Computed values

When a surface Si atom (bonded to Si and 4 Ti, and to Al of the adsorbate; 0.2 Å below the adsorbate-free surface's top heavy atom) beside reacted AlMe2Cl (inserted into a surface bond) on bare C54-TiSi2(001) (coverage 0.64 per nm²) is calculated with PBEsol ΔSCF on r2SCAN+rVV10 geometries (remark: its lab check passed, but had no case like this; the thin slab distorts; the surface is metastable, as it has a lower form; other products may be lower), the Si 2p3/2 core-level binding energy relative to E_F (calibrated against one experimental peak) is 99.05 eV and the Si 2p3/2 binding energy shift relative to the substrate peak is -0.11 eV.
We ran r2SCAN ΔSCF on r2SCAN+rVV10 geometries on a surface Si atom (bonded to 3 Si, and to Al of the adsorbate; level with the adsorbate-free surface's top heavy atom) beside the adsorbed product of the step Si-H* + AlMe2(OiPr) → Si-AlMe(OiPr)* + CH4 on Si(100)-(2×1), with one H on each dimer atom (coverage 0.85 per nm²) (remark: its lab check passed, but had no case like this; the product may have lower forms) and found that its Si 2p3/2 BE (vs. E_vac of the adsorbate-free surface, one-point calibration to experiment) is 103.69 eV, its Si 2p3/2 binding energy shift relative to the substrate peak is -0.16 eV, its initial-state contribution to the Si 2p3/2 core-level shift relative to the substrate peak is -0.25 eV and its final-state contribution to the Si 2p3/2 core-level shift relative to the substrate peak is 0.09 eV.
We ran r2SCAN ΔSCF on r2SCAN+rVV10 geometries on a Si atom (in H5HfO3Si; bonded to 3 H and O) of the adsorbed product of the step Hf-O-H* + SiH3(NiPr2) → Hf-O-SiH3* + HNiPr2 (earlier: HfCl4 binds at O-H and loses Cl as HCl, then H2O replaces the grafted group's Cl with OH, releasing HCl (three times)) on (101) surface of α-cristobalite SiO2 with a single-silanol density of 4.9 nm⁻² (areal coverage of 0.61 per square nanometer) (remark: its lab check passed, but had no case like this; the product may have lower forms) and found that its Si 2p3/2 BE (vs. E_vac of the adsorbate-free surface, one-point calibration to experiment) is 107.11 eV, its Si 2p3/2 binding energy shift relative to the substrate peak is -1.53 eV, its initial-state contribution to the Si 2p3/2 core-level shift relative to the substrate peak is -1.67 eV and its final-state contribution to the Si 2p3/2 core-level shift relative to the substrate peak is 0.14 eV.
We ran RPBE ΔSCF on r2SCAN+rVV10 geometries on a Si atom (in H9NSi3; bonded to 3 H and N) of reacted trisilylamine (rearranged) on bare TiN(100) surface (areal coverage of 0.86 per square nanometer) (remark: its lab check passed, but had no case like this; other products may be lower) and found that its Si 2p3/2 core-level binding energy relative to E_F (calibrated against one experimental peak) is 101.80 eV.
We ran PBEsol ΔSCF on r2SCAN+rVV10 geometries on a surface Si atom (bonded to H, 4 Ni and Si; 0.1 Å above the adsorbate-free surface's top heavy atom) beside reacted H2S (split into SH (on Si) and H (on Si)) on bare NiSi(010), in the setting Pnma, whose b is the shortest axis (coverage 0.89 per nm²) (remark: its lab check passed, but had no case like this; the thin slab distorts; the surface is metastable, as it has a lower form; other products may be lower) and found that its Si 2p3/2 core-level binding energy relative to E_F (calibrated against one experimental peak) is 99.33 eV and its Si 2p3/2 binding energy shift relative to the substrate peak is -0.44 eV.
When a surface Si atom (bonded to 3 Co and 3 Si, and to C of the adsorbate; level with the adsorbate-free surface's top heavy atom) beside reacted ZnMe2 (split into CH3Zn (on Co) and CH3 (on Si)) on CoSi2(111) without adsorbates, its outer trilayer consisting of one Co plane between two Si planes (areal coverage of 0.91 per square nanometer) is calculated with r2SCAN ΔSCF on r2SCAN+rVV10 geometries (remark: its lab check passed, but had no case like this; other products may be lower), the Si 2p3/2 core-level binding energy relative to E_F (calibrated against one experimental peak) is 98.95 eV, the Si 2p3/2 binding energy shift relative to the substrate peak is -0.44 eV, the initial-state contribution to the Si 2p3/2 core-level shift relative to the substrate peak is -0.44 eV and the final-state contribution to the Si 2p3/2 core-level shift relative to the substrate peak is 0.00 eV.
We ran r2SCAN ΔSCF on r2SCAN+rVV10 geometries on a Si atom (in ClH2Si; bonded to 2 H and Cl, and to N of the surface) of the adsorbed product of the step N-H* + SiH2Cl2 → N-SiH2Cl* + HCl on (0001) face of beta-Si3N4 bearing 6.0 NH2 and 6.0 NH species per square nanometre (areal coverage of 0.67 per square nanometer) (remark: its lab check passed, but had no case like this; the product may have lower forms) and found that its Si 2p3/2 BE (vs. E_vac of the adsorbate-free surface, one-point calibration to experiment) is 105.92 eV, its Si 2p3/2 binding energy shift relative to the substrate peak is 1.25 eV, its initial-state contribution to the Si 2p3/2 core-level shift relative to the substrate peak is 0.76 eV and its final-state contribution to the Si 2p3/2 core-level shift relative to the substrate peak is 0.49 eV.
We ran PBEsol ΔSCF on r2SCAN+rVV10 geometries on a Si atom (bonded to 3 H and N, and to 3 Mo of the surface) of intact adsorbed SiH3(NiPr2) on bare Mo(110) (coverage 0.89 per nm²) (remark: its lab check passed, but had no case like this; at best metastable, as a reacted form is lower) and found that its Si 2p3/2 core-level binding energy relative to E_F (calibrated against one experimental peak) is 100.39 eV.
We ran HSE06 ΔSCF on r2SCAN+rVV10 geometries on a Si atom (in SiH; bonded to H, and to 3 O of the surface) of reacted SiH2I2 (split into SiH (on O), H (on Al) and 2 × I (on Al)) on pristine (0001) facet of α-phase Al2O3 (areal coverage of 0.73 per square nanometer) (remark: its lab check passed, but had no case like this; other products may be lower) and found that its Si 2p3/2 BE (vs. E_vac of the adsorbate-free surface, one-point calibration to experiment) is 106.67 eV.